DFT results

Task: estimate the r2SCAN result for CsRbNa2Ti2O6 (space group Amm2) (+1.2% uniaxial strain along [100]).
Answer: distance from cesium to the furthest atom in its first coordination sphere 3.710 Å and mean transverse normal strain -0.289 %

Task: estimate the r2SCAN result for CsInBr₃ (space group Imm2, orthorhombic).
Answer: distance from cesium to the furthest atom in its first coordination sphere 3.895 Å

Q: What does HSE06 give for Cs3CuF6 (space group P-1) (at 4 GPa)?
A: The distance from cesium to the furthest atom in its first coordination sphere is 3.282 Å and the change in cell volume is -9.312 %.

Q: What does r2SCAN give for ordered Cs₀.₅K₀.₅SbS₀.₅Se₁.₅ (space group P1, triclinic) (-1.5% biaxial strain in the (001) plane)?
A: The distance from cesium to the furthest atom in its first coordination sphere is 3.707 Å and the out-of-plane strain normal to (001) is 0.646 %.

Task: estimate the HSE06 result for ordered Cs₀.₇₅Rb₀.₂₅AsH (space group P1, triclinic).
Answer: distance from cesium to the furthest atom in its first coordination sphere 3.137 Å